{"compound": "amorphous HfO2 with 6.7×10¹⁴ OH/cm²", "system": "reaction O-H* + HfCl4 → O-HfCl3* + HCl at a full inhibitor layer of trimethoxy(propyl)silane (bound by Si(nPr)(OMe)3 + H* → SiC5H13O2* + CH4O; 2.5 per nm²), 1.19 nm² supercell", "method": "rev-vdW-DF2//r2SCAN+rVV10", "remark": "not checked against measurements; one patch of a glass that a learned potential made", "reaction energy (from the separated reactants to the separated products) [eV]": 0.38}
{"compound": "Nb3Si2", "space_group": "P4/mbm", "method": "optB88-vdW//rev-vdW-DF2", "formation energy [eV per atom]": -0.6}